formula & space group & system & functional & result \\
\hline
Pb$_3$MgS$_4$ & P4/mmm, tetragonal & - & PET-MAD-S 1.6 (machine-learned potential) & lowest optical phonon at the zone centre (negative if imaginary) -115.4 cm⁻¹ \\
SiHBr$_3$ & P6$_3$, hexagonal & under an applied pressure of 8 GPa & vdW-DF-cx & lowest optical phonon at the zone centre (negative if imaginary) 73.22 cm⁻¹ \\
XeF2 & I4/mmm & - & LDA & lowest optical phonon at the zone centre (negative if imaginary) 128.3 cm⁻¹ \\
Zn2Sc3AlO8 & R-3m & - & SevenNet-l3i5+D3(BJ) (machine-learned potential) & lowest optical phonon at the zone centre (negative if imaginary) 114.5 cm⁻¹ \\
WCuNi$_6$ & P4/mmm, tetragonal & - & PET-OMat-S (machine-learned potential) & lowest optical phonon at the zone centre (negative if imaginary) 129.5 cm⁻¹ \\
CoAu$_5$ & P4/mmm, tetragonal & - & MACE-MPA-0 (machine-learned potential) & lowest optical phonon at the zone centre (negative if imaginary) 35.78 cm⁻¹ \\
TiCo$_4$Pt & F$\bar{4}$3m, cubic & - & LDA & lowest optical phonon at the zone centre (negative if imaginary) 86.35 cm⁻¹ \\
tetrafluorobenzene & P2$_1$/c, monoclinic & under an applied pressure of 8 GPa & HSE06+D3(BJ) & lowest optical phonon at the zone centre (negative if imaginary) 66.59 cm⁻¹ \\
fluorite americium dioxide & - & - & r2SCAN & lowest optical phonon at the zone centre (negative if imaginary) 342.9 cm⁻¹ \\
Zn$_7$S$_5$SeTe & R3m, rhombohedral & - & Stillinger-Weber (force field) & lowest optical phonon at the zone centre (negative if imaginary) 32.29 cm⁻¹ \\
ZnPbTeO$_6$ & P312, trigonal & - & PET-OMat-S (machine-learned potential) & lowest optical phonon at the zone centre (negative if imaginary) 105.1 cm⁻¹ \\
Ti8C2N3 & C2/m & - & PET-OMat-S (machine-learned potential) & lowest optical phonon at the zone centre (negative if imaginary) 214.6 cm⁻¹ \\
HfZrSnS3Se3 & Cm & - & PET-OMAD-S+D3(BJ) (machine-learned potential) & lowest optical phonon at the zone centre (negative if imaginary) 54.09 cm⁻¹ \\
Sc$_2$CS & P$\bar{4}$m2, tetragonal & - & PBEsol & lowest optical phonon at the zone centre (negative if imaginary) 134.5 cm⁻¹ \\
NpGa$_2$ & Fd$\bar{3}$m, cubic & - & PBEsol & lowest optical phonon at the zone centre (negative if imaginary) 61.20 cm⁻¹ \\
BaCaSbH & P6$_3$mc, hexagonal & - & MACE-MPA-0 (machine-learned potential) & lowest optical phonon at the zone centre (negative if imaginary) 43.49 cm⁻¹ \\
Ta3Nb2Al6 & Cmmm & - & PET-OMAD-S (machine-learned potential) & lowest optical phonon at the zone centre (negative if imaginary) -44.44 cm⁻¹ \\
NiRhF$_6$ & P312, trigonal & - & PET-OMat-S (machine-learned potential) & lowest optical phonon at the zone centre (negative if imaginary) 141.3 cm⁻¹ \\
C$_5$H$_{10}$N$_2$Te$_2$ & C2/c, monoclinic & - & rVV10 & lowest optical phonon at the zone centre (negative if imaginary) 21.27 cm⁻¹ \\
GaBN$_2$ & R3m, rhombohedral & - & PET-OMat-S (machine-learned potential) & lowest optical phonon at the zone centre (negative if imaginary) 108.9 cm⁻¹ \\
Mo4Ru5Ag & C2/m & - & PBEsol & lowest optical phonon at the zone centre (negative if imaginary) 77.21 cm⁻¹ \\
Sc2Rh4Zn2B & I4/mmm & - & PBEsol & lowest optical phonon at the zone centre (negative if imaginary) 99.62 cm⁻¹ \\
RbSbF$_4$ & C2, monoclinic & - & PBEsol & lowest optical phonon at the zone centre (negative if imaginary) 60.81 cm⁻¹; mean electronic relative permittivity 2.448; long-wavelength refractive index (mean over directions) 1.565 \\
Ru2Ni3Ag3 & Pmm2 & - & SevenNet-l3i5 (machine-learned potential) & lowest optical phonon at the zone centre (negative if imaginary) 48.38 cm⁻¹ \\